- hexagonal Co₆MgGe₆ (No. 191), r2SCAN structure: LAK average carrier speed at the Fermi level 5.35 ×10⁵ m/s
- bare Ge(100) in the p(2×2) buckled-dimer reconstruction, As atom (in AsH2; bonded to 2 H, and to Ge of the surface) of reacted AsH3 (split into AsH2 (on Ge) and H (on Ge)), coverage 0.78 per nm²: PBEsol ΔSCF on r²SCAN+rVV10 geometries (remark: not checked against measurements; other products may be lower) As 3d5/2 binding energy shift relative to As bonded to 3 H in gas-phase AsH₃ -2.86 eV
- interfacial O vacancy in the SiO₂/Si(001) model 2, 1.4 Å into the Si from interface 1, total charge +1, reaction: Si-H-Si → Si-Si + H on a nearby anion: r²SCAN + transition-state theory with a kT/h prefactor (remark: one path at one site in one model; not checked against measurements) decadic logarithm of the forward rate constant in 1/s, corrected for zero-point energy, at 125 °C -7.7, decadic logarithm of the forward rate constant in 1/s, corrected for zero-point energy, at 400 °C 0.9, log10(k_reverse [s⁻¹]) at 125 °C, incl. ZPE 2.3, log10(k_reverse [s⁻¹]) at 400 °C, incl. ZPE 6.9
- ReO → Re + O (gas phase): PBE0-D3(BJ)//ωB97X-D3(BJ) (remark: not checked against measurements; a ground state's spin is unsure; lacks the spin-orbit correction) bond dissociation energy at 0 K 4.96 eV
- H-covered Si(001)-2×1, band of the twist of BH2 bonded to Ge and Si (mixed with the Ge-B stretch of BH2 bonded to Ge and Si; the lower in wavenumber of 2 such; one mode per cell) at the reacting site after the step BH3(g) + H* → BH2* + H2(g) (at a surface Ge atom next to Si), 2.4 nm² cell: rev-vdW-DF2 (remark: the product may have lower forms) harmonic frequency 568 cm-1
- Σ33 (554)[1-10] symmetric tilt grain boundary in fcc Cu: PBEsol + Landauer transport (remark: the same calculation in r2SCAN missed its lab check) RA 0.114 fΩ m², R̄ 11.3 %, area-normalized Landauer conductance 0.9893 ×10¹⁵ S/m²
- 3C-SiC:P (F-43m, [P] = 3.0×10²¹ cm⁻³, 6.25% of C sites), periodic array of neutral dopants, at the undoped r2SCAN lattice, no spin-orbit coupling: DFT (r2SCAN) (remark: the same calculation in HSE06 missed its lab check) theoretical carrier-induced bandgap shift at matched electron density (undoped host, uniform neutralising background) -0.027 eV, Drude effective mass of the pure host with as many conduction electrons on a homogeneous positive background 0.411 m₀, intraband plasma frequency of the pure host at equal electron doping with a homogeneous neutralizing background 3.18 eV
- one Pt atom on free-standing graphene with a single C vacancy, at 2% biaxial tension: rev-vdW-DF2 on r²SCAN+rVV10 geometries (remark: the same calculation in r2SCAN+rVV10 missed its lab check) binding energy at the most stable site, relative to the free atom (positive = bound) 8.02 eV, saddle-point energy for passing through, measured from the free-atom limit -5.55 eV, energy of the most strongly bound site measured from the adatom state on the pristine sheet -6.05 eV, energy at the through-sheet saddle point with respect to an adatom on the defect-free sheet -3.58 eV
- amorphous phase of In-Ga-Zn-O with 3:1:2 cation stoichiometry, O atom (bonded to 2 In and 1 Ga; 3.02 Å from the defect) at an O vacancy holding one H (charge +1; as H on metal; the missing O was bonded to 2 In and 2 Zn; nearest metals Zn at 1.8 Å, In at 2.1 Å, In at 2.5 Å, Zn at 2.6 Å and In at 3.1 Å): LAK on r²SCAN geometries (remark: such values missed their lab check; a learned potential made the glass) NQCC C_Q for ¹⁷O 4.23 MHz
- amorphous phase of In-Ga-Zn-O with 5:1:3 cation stoichiometry, mean spectrum of 8 random O atoms, defect-free, quenched sample 1, 1 eV broadening, energy scale calibrated to ZnO's measured peak: LAK with a full core hole on r²SCAN geometries (remark: not checked against measurements; a learned potential made the glass) height of the only peak in the O K-edge absorption cross-section 0.97 Mb
- gas-phase reaction CH3F → CH3 + F: a collision-limit estimate on ωB97M-V//PBE0-D3(BJ) (remark: not checked against measurements) log10 of the upper limit to the high-pressure-limit rate constant (s⁻¹) at 200 °C -33.9, log10 of the upper limit to the high-pressure-limit rate constant (s⁻¹) at 300 °C -24.9, log10 of the upper limit to the high-pressure-limit rate constant (s⁻¹) at 400 °C -18.7
- the gas-phase dissociation Zr(OH)2 → Zr(OH) + OH: r²SCAN-D4//ωB97X-D3(BJ) (remark: not checked against measurements; a ground state's spin is unsure) bond dissociation energy at 0 K 5.53 eV